Simulation summary

initially bare Si0.5Ge0.5(100), with buckled dimers (p(2×2)), after adsorbing 6.5 H per nm², removal of one surface atom as GeH(g), 1.23 nm² cell; RPBE//r2SCAN+rVV10 (remark: not checked against measurements; an upper bound; one random arrangement of the alloy); E_removal (easiest site found, any ligands from the surface) 4.77 eV
Bi at the Σ5 (001) twist grain boundary in fcc Cu, solute concentration at the boundary of 1 atom/0.64 nm²; r²SCAN (remark: only its sign was checked against measurements); Rice-Wang strengthening energy per solute atom (positive = strengthening, negative = embrittling), solute in its most stable site on either fracture surface -1.83 eV; change in the Griffith work of interfacial separation due to the solute (most stable site on either fracture surface) -0.46 J m⁻²
(101)-oriented alpha-cristobalite SiO2 with 4.9 Q3 Si-OH surface sites per nm², band of the bend of OH bonded to Si (mixed with the Si-O stretch of OH bonded to Si; motion of the slab's own bonds; the 3rd highest in wavenumber of 3 such; one mode per cell) at the reacting site after the step O-H* + Mo(NtBu)2(NMe2)2 → O-Mo(NtBu)2(NMe2)* + HNMe2, cell area 1.6 nm²; r2SCAN+rVV10 (remark: not checked against measurements; the product may have lower forms); per-cell infrared absorption intensity for light polarized normal to the surface 71 km/mol
germanium (100) surface in the 2×1 reconstruction with one fluorine atom at each end of every dimer, etch step (*Ge)2(*GeF)GeF + MeOH(g) → (*Ge)2(*GeF)Ge(OCH3) + HF(g) (MeOH replacing F), 1.28 nm² surface cell; transition-state theory on HSE06-D3(BJ)//r2SCAN+rVV10 with a CCSD(T) cluster correction (remark: r2SCAN+rVV10 missed its lab check on barriers; the products lie above the transition state); log10(r/s⁻¹) for barrier crossing per vacant site from the gas at 1 Torr and 25 °C 2.7; log10(r/s⁻¹) for barrier crossing per vacant site from the gas at 1 Torr and 250 °C 2.1; log10(r/s⁻¹) for barrier crossing per vacant site from the gas at 1 Torr and 600 °C 1.9; log10 of the elementary-step rate constant in s⁻¹ from the adsorbed state at T = 25 °C 3.5; log10 of the elementary-step rate constant in s⁻¹ from the adsorbed state at T = 250 °C 7.2; log10 of the elementary-step rate constant in s⁻¹ from the adsorbed state at T = 600 °C 9.1
clean m-HfO2(-111), surface O atom (bonded to 2 Hf, and to C of the adsorbate; 0.1 Å above the adsorbate-free surface's top heavy atom) beside intact adsorbed W(CO)6, coverage = 0.76/nm2; HSE06 ΔSCF on r2SCAN+rVV10 geometries (remark: its lab check passed, but had no case like this); O 1s binding energy (referenced to the vacuum level of the adsorbate-free surface, calibrated to one measured line) 536.73 eV; XPS chemical shift of O 1s from the substrate component 1.24 eV
Si (Fd-3m), ordered alloy with Te on 1 of 16 Si sites, neutral Si15Te cell of symmetry R3m, in shear on (111) along [11-2], other stresses relaxed; GGA-PBEsol (remark: the structure may change to another form before the highest stress; the cell distorts with no load, and only one orientation of that was followed; a metastable form, as the cell has a lower one with no load); shear stress based on instantaneous area at a shear strain γ of 31.9% 4.85 GPa; shear stress based on instantaneous area at a shear strain γ of 35.4% 4.91 GPa; shear stress based on instantaneous area at a shear strain γ of 37.4% 4.93 GPa; shear stress based on instantaneous area at a shear strain γ of 38.9% 4.91 GPa; shear stress based on instantaneous area at a shear strain γ of 40.7% 4.75 GPa; shear stress based on instantaneous area at a shear strain γ of 42.4% 4.58 GPa
amorphous ternary oxide containing indium and gallium in a mole ratio of 1 to 1, Ga atom (bonded to 5 O at 1.85 to 2.10 Å), sample 7, generated by quenching, no defect introduced; HSE06 on r2SCAN geometries (remark: such values missed their lab check; a learned potential made the glass); C_Q(⁷¹Ga) -18.4 MHz
clean Rh(111) surface, surface Rh atom (bonded to 9 Rh, and to Cl of the adsorbate; level with the adsorbate-free surface's top heavy atom; one of 5 alike) beside the adsorbed product of the step MoOCl4 → MoOCl3* + Cl*, coverage = 1.01/nm2; r2SCAN on r2SCAN+rVV10 geometries (remark: the product may have lower forms); net Bader charge of the rhodium atom in the ground state 0.09 e; q_Bader(Rh) with the core hole (hole charge included) -0.04 e; range (max − min) of Rh 3d5/2 shifts over like atoms in the initial-state approximation 0.11 eV
4H-SiC, Ti_{Si}–Sc_{Si} complex, 4H polytype, charge 0, spin 1/2, on the quasi-cubic site of Si and the quasi-cubic site of Si, about C1 symmetry, nucleus: C with 4 Si at 1.87 to 1.90 Å, 2.8 Å from the atom with the most spin, the higher in isotropic coupling's size of 2 such; r2SCAN on HSE06 geometries (remark: in a test radical the isotropic part was over 25% off the all-electron value); carbon-13 contact hyperfine coupling 18.9 MHz; dipolar ¹³C hyperfine coupling constant T (A∥ = a_iso + 2T) 8.29 MHz
amorphous InGaZnO4 surface model (OH coverage = 6.9 nm⁻²), band of the In-O stretch of OH bonded to Ga and In (mixed with the skeletal bend at OH bonded to Ga and In; skeletal bend at Mo bonded to Cl and four O; one mode per cell) at the reacting site before the step O-MoO2Cl* + H2O → O-MoO2(OH)* + HCl (earlier: MoO2Cl2 binds at O-H and loses Cl as HCl), cell area 1.2 nm²; rev-vdW-DF2 (remark: such values missed their lab check in r2SCAN+rVV10; one small patch, and a learned potential made the glass; less sure, as it couples to atoms that were held); harmonic normal-mode frequency 395 1/cm
AlN:Li,V (12.5 and 12.5 cat%, respectively), layered hexagonal structure with the layers fixed flat, no applied stress, one SQS realization with cell contents Al36Li6V6N48; r2SCAN+rVV10 (remark: not checked against measurements; a structure wasn't relaxed in its final electronic state; a structure has almost no gap, so the k-mesh may be too coarse; sensitive to the k-mesh or electronic state); energy relative to the wurtzite-type (B4) structure 42.0 meV per formula unit
bare W(110), Si atom (bonded to 4 O, and to W of the surface) of intact adsorbed Si(OEt)4, coverage 0.88 per nm²; r2SCAN ΔSCF on r2SCAN+rVV10 geometries (remark: its lab check passed, but had no case like this; partly dissociated, with a bond stretched by over 18%; at best metastable, as a reacted form is lower); BE(Si 2p3/2) relative to the Fermi edge with single-line experimental calibration 101.67 eV
clean Ir(111) surface, band of the C-C stretch of CH bonded to two C and Ru (mixed with the bend of CH bonded to two C and Ru; the lower in wavenumber of 2 such; 5 modes per cell) at the reacting site after the step Ru(EtCp)2 → C14H17Ru* + H* (Ru(EtCp)2 dissociates at a C-H bond of an ethyl's CH3), cell area 1.0 nm²; rev-vdW-DF2 (remark: not checked against measurements; the product may have lower forms); per-cell infrared absorption intensity for light polarized normal to the surface 0.9 km/mol
clean Cu2O(111) surface, etch step CH2F2(g) → CH2F (on 1 Cu) + F (on 1 Cu), with the surface's Cu-Cu and Cu-Cu formed (CH2F2 breaking its C-F bond), 1.24 nm² surface cell; r2SCAN+rVV10 (remark: the surface is metastable, as it has a lower form; charges from the smooth valence density); overall Bader (AIM) charge on the atoms of gas-phase origin with the products adsorbed on the surface -0.80 e
hydroxylated bixbyite In2O3(111), with 3.4 bridging OH per nm², surface O atom (bonded to 3 In, and to Ga of the adsorbate; 0.4 Å below the adsorbate-free surface's top heavy atom) beside the adsorbed product of the step O-H* + GaMe3 → O-GaMe2* + CH4, coverage 0.56 per nm²; r2SCAN+rVV10 (remark: the product may have lower forms); O-In bond length (min) 2.15 angstrom; maximum O–In bond length 2.31 angstrom; d(O–Ga_ads) 1.92 angstrom
reaction Al(N(CH3)2)3* → Al(N(CH3)2)2* + N(CH3)2* on Al-terminated RuAl(100) precovered with 1.9 (EtCp) per nm², surface cell area 1.61 nm²; r2SCAN+rVV10//rev-vdW-DF2 (remark: the same calculation in rev-vdW-DF2 missed its lab check on clean surfaces' barriers; the layer rearranges into a higher form than its reference, and a lower one may exist; the layer has a lower arrangement that the search missed; the search may have missed a lower arrangement of the layer); Ea from the adsorbed reactant 1.01 eV
IrSi (Pnma), Cl trapped at a vacancy of Ir, Cl next to 4 Si and 1 Ir; r²SCAN (remark: rough, from a coarse k-mesh); relaxation volume 9.8 Å3
ZrO2(-111) (monoclinic, fluorinated surface, 18.0 F/nm²), reaction Zr* + 4 F* + 4 Sn(acac)2(g) → Zr vacancy + Zr(acac)4(g) + 4 SnF(acac)(g) at a top Zr atom (originally bonded to 6 F; already out on the surface, 6.4 Å from its lattice site), surface: rebuilt, cell area: 1.33 nm²; HSE06-D3(BJ)//r2SCAN+rVV10 (remark: r2SCAN+rVV10 missed its lab check on which materials etch; the surface has many rebuilt forms, and lower ones may exist; the surface is metastable, as it has a lower form); overall reaction energy per atom removed 1.72 eV
O monovacancy near the interface of Al2O3-capped, Ga-terminated GaAs(001), 0.1 Å into the amorphous Al2O3 from interface 2, the lower cation-terminated (001) face of GaAs against Al2O3, at a site bonded to 1 Al + 2 Ga; r²SCAN (remark: one site in one model; one charge is only metastable; the glass itself may hold the carrier; the same calculation in HSE06 missed its lab check); E(0/-1) − EV, with EV of GaAs 1.19 eV; E(-1/-2) − EV, with EV of GaAs 1.39 eV
reaction cyclo[CH(SiCl)CHCHCHCH]* → cyclo[CH(Si)CHCHCHCH]* + Cl* on Ni/Si-terminated NiSi(010) (axes b < a < c); harmonic transition-state theory on RPBE//rev-vdW-DF2; 300 °C reverse rate constant per site at unit coverages, log10(k/s⁻¹) 9.3
amorphous indium gallium zinc oxide with an atomic ratio of In:Ga:Zn = 2:1:3, O atom (of a hydroxyl; neighbours Zn at 2.06 Å (which has 4 O), In at 2.08 Å (5 O), Zn at 2.26 Å (5 O); H at 1.039 Å; 1.04 Å from the defect) at an O vacancy holding two H (charge +2; as one H on metal and a hydroxyl; the missing O was bonded to 3 In and 1 Zn; nearest metals In at 2.0 Å, Zn at 2.3 Å, In at 2.4 Å, In at 2.8 Å and Zn at 2.8 Å); r2SCAN ΔSCF (remark: a learned potential made the glass; without the cell's charged background, about 0.2 eV higher per unit of positive charge); ΔBE(O 1s) relative to the O mean in the defect-free film 1.10 eV
Mo on the Si sublattice at the Σ5 (310)[001] symmetric tilt GB of CoSi2 with the fluorite structure, solute concentration at the boundary of 1 atom/0.89 nm²; r²SCAN (remark: not checked against measurements; the solute relaxes over 1 Å off that site); minimum segregation energy over all sites, relative to a substitutional site in bulk CoSi2 (negative if bound) -0.90 eV
amorphous In-Ga oxide (In:Ga = 3:1), In atom (bonded to 6 O; 3.91 Å from the defect) at interstitial H (charge -1; as H on metal; nearest metals In at 1.8 Å, In at 2.3 Å, Ga at 2.4 Å, Ga at 2.6 Å and Ga at 2.9 Å); r²SCAN (remark: not checked against measurements; a learned potential made the glass; it may ionize in a larger cell; usually not the lowest form at this charge; without the cell's charged background, about 0.2 eV higher per unit of positive charge; with the core hole its sign may differ); initial-state In 1s core-level shift (CLS) from the mean In binding energy in the defect-free film -0.22 eV; initial-state In 1s core-level shift (CLS) from the same atom's binding energy in the pristine structure -0.10 eV
model structure 2 for the SiO2-on-Si(001) system, Si atom (bonded to 1 O at 1.68 Å and 3 Si at 2.36 to 2.38 Å; 1.9 Å from the defect's centre; 2.6 Å into the Si from the interface) at a regular Si-Si bond with added Cl (charge 0; spin moment 1 μB; 1.0 Å into the Si from the interface) in a stack; PBEsol ΔSCF on HSE06 geometries (remark: atoms' shifts narrowly missed their lab check; one small model of the interface; the named bond stays whole, and another breaks; the frozen core made Si's shifts 12% too large in test molecules); initial-state contribution to the Si 2p core-level shift relative to the same atom without the defect -0.04 eV; ΔEB^final(Si 2p), screening term only, vs. the same atom without the defect 0.09 eV